* amorphous Si-Al-Ca-O-N (cation ratio Si:Al:Ca = 64:27:9, N/(N+O) = 0.23): r²SCAN+rVV10 (remark: a learned potential made the glass; this method failed its lab check; its conductivities tend to be low) Allen-Feldman thermal conductivity (100 K) 0.463 W/(m K), Allen-Feldman thermal conductivity (150 K) 0.684 W/(m K), Allen-Feldman thermal conductivity (200 K) 0.842 W/(m K), Allen-Feldman thermal conductivity (250 K) 0.957 W/(m K), Allen-Feldman thermal conductivity (400 K) 1.16 W/(m K), Allen-Feldman thermal conductivity (500 K) 1.23 W/(m K)
* amorphous Si20S53Te27: r²SCAN+rVV10 (remark: a learned potential made the glass; this method failed its lab check; its conductivities tend to be low) Allen-Feldman thermal conductivity (100 K) 0.130 W/(m K), Allen-Feldman thermal conductivity (150 K) 0.142 W/(m K), Allen-Feldman thermal conductivity (200 K) 0.150 W/(m K), Allen-Feldman thermal conductivity (250 K) 0.155 W/(m K), Allen-Feldman thermal conductivity (400 K) 0.162 W/(m K), Allen-Feldman thermal conductivity (500 K) 0.164 W/(m K)
* amorphous Hf0.58Si0.27Al0.15Ox: r²SCAN+rVV10 (remark: a learned potential made the glass; this method failed its lab check; its conductivities tend to be low) Allen-Feldman thermal conductivity (100 K) 0.333 W/(m K), Allen-Feldman thermal conductivity (150 K) 0.463 W/(m K), Allen-Feldman thermal conductivity (200 K) 0.564 W/(m K), Allen-Feldman thermal conductivity (250 K) 0.640 W/(m K), Allen-Feldman thermal conductivity (400 K) 0.769 W/(m K), Allen-Feldman thermal conductivity (500 K) 0.812 W/(m K)
* amorphous Al0.35Si0.35K0.25Sr0.05Ox: r²SCAN+rVV10 (remark: a learned potential made the glass; the cells have voids; this method failed its lab check; its conductivities tend to be low) Allen-Feldman thermal conductivity (100 K) 0.391 W/(m K), Allen-Feldman thermal conductivity (150 K) 0.526 W/(m K), Allen-Feldman thermal conductivity (200 K) 0.618 W/(m K), Allen-Feldman thermal conductivity (250 K) 0.683 W/(m K), Allen-Feldman thermal conductivity (400 K) 0.795 W/(m K), Allen-Feldman thermal conductivity (500 K) 0.834 W/(m K)
* amorphous indium zinc tin oxide (In0.39Zn0.36Sn0.25O1.445): r²SCAN+rVV10 (remark: a learned potential made the glass; this method failed its lab check; its conductivities tend to be low) Allen-Feldman thermal conductivity (100 K) 0.456 W/(m K), Allen-Feldman thermal conductivity (150 K) 0.594 W/(m K), Allen-Feldman thermal conductivity (200 K) 0.689 W/(m K), Allen-Feldman thermal conductivity (250 K) 0.754 W/(m K), Allen-Feldman thermal conductivity (400 K) 0.854 W/(m K), Allen-Feldman thermal conductivity (500 K) 0.883 W/(m K)
* amorphous Al0.61Mg0.17B0.14Ti0.08Ox: r²SCAN+rVV10 (remark: a learned potential made the glass; this method failed its lab check; its conductivities tend to be low) Allen-Feldman thermal conductivity (100 K) 0.527 W/(m K), Allen-Feldman thermal conductivity (150 K) 0.812 W/(m K), Allen-Feldman thermal conductivity (200 K) 1.02 W/(m K), Allen-Feldman thermal conductivity (250 K) 1.18 W/(m K), Allen-Feldman thermal conductivity (400 K) 1.43 W/(m K), Allen-Feldman thermal conductivity (500 K) 1.51 W/(m K)
* amorphous Si-Zr-O-N (cation ratio Si:Zr = 95:5, N/(N+O) = 0.95): r²SCAN+rVV10 (remark: a learned potential made the glass; this method failed its lab check; its conductivities tend to be low) Allen-Feldman thermal conductivity (600 K) 1.70 W/(m K)
* amorphous titanium hafnium oxide (Hf/(Ti+Hf) = 0.15): r²SCAN+rVV10 (remark: a learned potential made the glass; this method failed its lab check; its conductivities tend to be low) Allen-Feldman thermal conductivity (100 K) 0.473 W/(m K), Allen-Feldman thermal conductivity (150 K) 0.703 W/(m K), Allen-Feldman thermal conductivity (200 K) 0.874 W/(m K), Allen-Feldman thermal conductivity (250 K) 0.997 W/(m K), Allen-Feldman thermal conductivity (400 K) 1.20 W/(m K), Allen-Feldman thermal conductivity (500 K) 1.26 W/(m K)
* amorphous Sn50In18Si18Ga14 oxide: r²SCAN+rVV10 (remark: a learned potential made the glass; this method failed its lab check; its conductivities tend to be low) Allen-Feldman thermal conductivity (600 K) 0.822 W/(m K)
* amorphous Sn–Ge–Te (8 at.% Sn, 28 at.% Ge and 64 at.% Te): r²SCAN+rVV10 (remark: a learned potential made the glass; this method failed its lab check; its conductivities tend to be low) Allen-Feldman thermal conductivity (100 K) 0.142 W/(m K), Allen-Feldman thermal conductivity (150 K) 0.147 W/(m K), Allen-Feldman thermal conductivity (200 K) 0.149 W/(m K), Allen-Feldman thermal conductivity (250 K) 0.150 W/(m K), Allen-Feldman thermal conductivity (400 K) 0.151 W/(m K), Allen-Feldman thermal conductivity (500 K) 0.151 W/(m K)
* amorphous silicon-nitrogen (57 at.% Si and 43 at.% N, 2.510 g/cm3): r²SCAN+rVV10 (remark: a learned potential made the glass; this method failed its lab check; its conductivities tend to be low) Allen-Feldman thermal conductivity (600 K) 1.13 W/(m K)
* amorphous Ga–Ge–Se (12 at.% Ga, 24 at.% Ge and 64 at.% Se): r²SCAN+rVV10 (remark: a learned potential made the glass; this method failed its lab check; its conductivities tend to be low) Allen-Feldman thermal conductivity (100 K) 0.153 W/(m K), Allen-Feldman thermal conductivity (150 K) 0.165 W/(m K), Allen-Feldman thermal conductivity (200 K) 0.171 W/(m K), Allen-Feldman thermal conductivity (250 K) 0.174 W/(m K), Allen-Feldman thermal conductivity (400 K) 0.178 W/(m K), Allen-Feldman thermal conductivity (500 K) 0.179 W/(m K)
* amorphous Hf-Zr-Al-O-N (cation ratio Hf:Zr:Al = 48:31:21, N/(N+O) = 0.07): r²SCAN+rVV10 (remark: a learned potential made the glass; this method failed its lab check; its conductivities tend to be low) Allen-Feldman thermal conductivity (600 K) 1.06 W/(m K)
* amorphous As–Se (23 at.% As and 77 at.% Se): r²SCAN+rVV10 (remark: a learned potential made the glass; this method failed its lab check; its conductivities tend to be low) Allen-Feldman thermal conductivity (100 K) 0.126 W/(m K), Allen-Feldman thermal conductivity (150 K) 0.133 W/(m K), Allen-Feldman thermal conductivity (200 K) 0.136 W/(m K), Allen-Feldman thermal conductivity (250 K) 0.137 W/(m K), Allen-Feldman thermal conductivity (400 K) 0.139 W/(m K), Allen-Feldman thermal conductivity (500 K) 0.140 W/(m K)
* amorphous Ge–As–Te–Se (46 at.% Ge, 17 at.% As, 24 at.% Te and 13 at.% Se): r²SCAN+rVV10 (remark: a learned potential made the glass; this method failed its lab check; its conductivities tend to be low) Allen-Feldman thermal conductivity (600 K) 0.182 W/(m K)
* amorphous Hf0.59La0.41Ox: r²SCAN+rVV10 (remark: a learned potential made the glass; this method failed its lab check; its conductivities tend to be low) Allen-Feldman thermal conductivity (100 K) 0.418 W/(m K), Allen-Feldman thermal conductivity (150 K) 0.557 W/(m K), Allen-Feldman thermal conductivity (200 K) 0.656 W/(m K), Allen-Feldman thermal conductivity (250 K) 0.725 W/(m K), Allen-Feldman thermal conductivity (400 K) 0.831 W/(m K), Allen-Feldman thermal conductivity (500 K) 0.862 W/(m K)
* amorphous Al78P12Si10 oxide: r²SCAN+rVV10 (remark: a learned potential made the glass; this method failed its lab check; its conductivities tend to be low) Allen-Feldman thermal conductivity (100 K) 0.478 W/(m K), Allen-Feldman thermal conductivity (150 K) 0.734 W/(m K), Allen-Feldman thermal conductivity (200 K) 0.931 W/(m K), Allen-Feldman thermal conductivity (250 K) 1.08 W/(m K), Allen-Feldman thermal conductivity (400 K) 1.32 W/(m K), Allen-Feldman thermal conductivity (500 K) 1.41 W/(m K)
* amorphous Ge–Sb–Te (25 at.% Ge, 38 at.% Sb and 37 at.% Te): r²SCAN+rVV10 (remark: a learned potential made the glass; this method failed its lab check; its conductivities tend to be low) Allen-Feldman thermal conductivity (100 K) 0.148 W/(m K), Allen-Feldman thermal conductivity (150 K) 0.154 W/(m K), Allen-Feldman thermal conductivity (200 K) 0.156 W/(m K), Allen-Feldman thermal conductivity (250 K) 0.157 W/(m K), Allen-Feldman thermal conductivity (400 K) 0.158 W/(m K), Allen-Feldman thermal conductivity (500 K) 0.159 W/(m K)
* amorphous In0.52Si0.28W0.2Ox: r²SCAN+rVV10 (remark: a learned potential made the glass; this method failed its lab check; its conductivities tend to be low) Allen-Feldman thermal conductivity (600 K) 0.652 W/(m K)
* amorphous LaTiOx (La:Ti = 80:20): r²SCAN+rVV10 (remark: a learned potential made the glass; this method failed its lab check; its conductivities tend to be low) Allen-Feldman thermal conductivity (600 K) 0.832 W/(m K)
* amorphous Al0.63Hf0.16Zr0.16Si0.05Ox: r²SCAN+rVV10 (remark: a learned potential made the glass; this method failed its lab check; its conductivities tend to be low) Allen-Feldman thermal conductivity (100 K) 0.429 W/(m K), Allen-Feldman thermal conductivity (150 K) 0.653 W/(m K), Allen-Feldman thermal conductivity (200 K) 0.827 W/(m K), Allen-Feldman thermal conductivity (250 K) 0.958 W/(m K), Allen-Feldman thermal conductivity (400 K) 1.18 W/(m K), Allen-Feldman thermal conductivity (500 K) 1.25 W/(m K)
* amorphous N50Si40H10 at 2.869 g/cm³: r²SCAN+rVV10 (remark: a learned potential made the glass; this method failed its lab check; its conductivities tend to be low) Allen-Feldman thermal conductivity (100 K) 0.489 W/(m K), Allen-Feldman thermal conductivity (150 K) 0.801 W/(m K), Allen-Feldman thermal conductivity (200 K) 1.04 W/(m K), Allen-Feldman thermal conductivity (250 K) 1.22 W/(m K), Allen-Feldman thermal conductivity (400 K) 1.54 W/(m K), Allen-Feldman thermal conductivity (500 K) 1.65 W/(m K)
* amorphous zinc tin indium oxide (Zn0.63Sn0.22In0.15O1.295): r²SCAN+rVV10 (remark: a learned potential made the glass; this method failed its lab check; its conductivities tend to be low) Allen-Feldman thermal conductivity (100 K) 0.467 W/(m K), Allen-Feldman thermal conductivity (150 K) 0.606 W/(m K), Allen-Feldman thermal conductivity (200 K) 0.701 W/(m K), Allen-Feldman thermal conductivity (250 K) 0.765 W/(m K), Allen-Feldman thermal conductivity (400 K) 0.861 W/(m K), Allen-Feldman thermal conductivity (500 K) 0.889 W/(m K)
* amorphous Ta0.53Ti0.28Nb0.11Si0.08Ox: r²SCAN+rVV10 (remark: a learned potential made the glass; this method failed its lab check; its conductivities tend to be low) Allen-Feldman thermal conductivity (600 K) 0.923 W/(m K)
* amorphous La0.3Zr0.29Al0.24Hf0.17Ox: r²SCAN+rVV10 (remark: a learned potential made the glass; this method failed its lab check; its conductivities tend to be low) Allen-Feldman thermal conductivity (100 K) 0.401 W/(m K), Allen-Feldman thermal conductivity (150 K) 0.560 W/(m K), Allen-Feldman thermal conductivity (200 K) 0.677 W/(m K), Allen-Feldman thermal conductivity (250 K) 0.760 W/(m K), Allen-Feldman thermal conductivity (400 K) 0.891 W/(m K), Allen-Feldman thermal conductivity (500 K) 0.931 W/(m K)
* amorphous B0.183C0.817:H (40 at.% H, 1.410 g/cm3): r²SCAN+rVV10 (remark: a learned potential made the glass; this method failed its lab check; its conductivities tend to be low) Allen-Feldman thermal conductivity (600 K) 0.939 W/(m K)
* amorphous Zr85La15 oxynitride with 20% N: r²SCAN+rVV10 (remark: a learned potential made the glass; this method failed its lab check; its conductivities tend to be low) Allen-Feldman thermal conductivity (600 K) 1.06 W/(m K)
* amorphous Si0.74Al0.26Ox: r²SCAN+rVV10 (remark: a learned potential made the glass; the cells have voids; this method failed its lab check; its conductivities tend to be low) Allen-Feldman thermal conductivity (600 K) 1.10 W/(m K)
* amorphous Ga–Ge–Se (15 at.% Ga, 30 at.% Ge and 55 at.% Se): r²SCAN+rVV10 (remark: a learned potential made the glass; this method failed its lab check; its conductivities tend to be low) Allen-Feldman thermal conductivity (100 K) 0.174 W/(m K), Allen-Feldman thermal conductivity (150 K) 0.189 W/(m K), Allen-Feldman thermal conductivity (200 K) 0.196 W/(m K), Allen-Feldman thermal conductivity (250 K) 0.199 W/(m K), Allen-Feldman thermal conductivity (400 K) 0.203 W/(m K), Allen-Feldman thermal conductivity (500 K) 0.204 W/(m K)
* amorphous As22Te49S29: r²SCAN+rVV10 (remark: a learned potential made the glass; this method failed its lab check; its conductivities tend to be low) Allen-Feldman thermal conductivity (100 K) 0.129 W/(m K), Allen-Feldman thermal conductivity (150 K) 0.135 W/(m K), Allen-Feldman thermal conductivity (200 K) 0.138 W/(m K), Allen-Feldman thermal conductivity (250 K) 0.139 W/(m K), Allen-Feldman thermal conductivity (400 K) 0.141 W/(m K), Allen-Feldman thermal conductivity (500 K) 0.141 W/(m K)
* amorphous Al70Hf13Si9La8 oxynitride with 7% N: r²SCAN+rVV10 (remark: a learned potential made the glass; this method failed its lab check; its conductivities tend to be low) Allen-Feldman thermal conductivity (600 K) 1.26 W/(m K)
* amorphous Zr-La-O-N (cation ratio Zr:La = 85:15, N/(N+O) = 0.3): r²SCAN+rVV10 (remark: a learned potential made the glass; this method failed its lab check; its conductivities tend to be low) Allen-Feldman thermal conductivity (100 K) 0.460 W/(m K), Allen-Feldman thermal conductivity (150 K) 0.640 W/(m K), Allen-Feldman thermal conductivity (200 K) 0.766 W/(m K), Allen-Feldman thermal conductivity (250 K) 0.852 W/(m K), Allen-Feldman thermal conductivity (400 K) 0.984 W/(m K), Allen-Feldman thermal conductivity (500 K) 1.02 W/(m K)